DFT results

Within TASK, O-deficient site (V_O) with added S close to the a-ZrO2/a-Al2O3 interface (a-Al2O3 side of interface 1, d = 0.1 Å) (remark: one site in one model; the same calculation in HSE06 missed its lab check) is found to have a transition level above valence band of amorphous ZrO2 (+2/0) of 1.56 eV.